Computed values

Task: estimate the DFT (r2SCAN) result for Ni2Ge (P4/nmm) (remark: metallic, and in good metals electrons carry most of the heat).
Answer: bulk modulus divided by modulus of rigidity 8.35, longitudinal elastic wave velocity (vl) 4.90 km/s, sound velocity vT (shear mode) 1.58 km/s, mean acoustic wave velocity 1.79 km/s, TD 233 K and minimum lattice contribution to the thermal conductivity 0.85 W/m·K

Q: What does DFT (r2SCAN) give for HoCo4B4 (P4_2/nmc, tetragonal) (remark: metallic, and in good metals electrons carry most of the heat)?
A: The bulk modulus divided by modulus of rigidity is 2.03, the longitudinal elastic wave velocity (vl) is 6.78 km/s, the sound velocity vT (shear mode) is 3.70 km/s, the mean acoustic wave velocity is 4.12 km/s, the TD is 579 K and the minimum lattice contribution to the thermal conductivity is 1.8 W/m·K.

Q: What does DFT (r2SCAN) give for HgTeO3 (P-1, triclinic)?
A: The bulk modulus divided by modulus of rigidity is 1.93, the longitudinal elastic wave velocity (vl) is 2.62 km/s, the sound velocity vT (shear mode) is 1.45 km/s, the mean acoustic wave velocity is 1.62 km/s, the TD is 192 K and the minimum lattice contribution to the thermal conductivity is 0.49 W/m·K.

Q: What does DFT (r2SCAN) give for SrHf(AsO4)2 (P-3, trigonal)?
A: The bulk modulus divided by modulus of rigidity is 1.29, the longitudinal elastic wave velocity (vl) is 3.94 km/s, the sound velocity vT (shear mode) is 2.44 km/s, the mean acoustic wave velocity is 2.69 km/s, the TD is 324 K and the minimum lattice contribution to the thermal conductivity is 0.81 W/m·K.